| Crystal | System | Functional | Remark | Quadrupole coupling C_Q of ¹⁷O [MHz] |
|---|---|---|---|---|
| amorphous In-Ga-Zn oxide (In:Ga:Zn = 1:4:1) | O atom (bonded to 3 Ga at 1.85 to 1.98 Å), defect-free, quenched sample 3 | r²SCAN with semicore states | such values missed their lab check; a learned potential made the glass | 4.96 |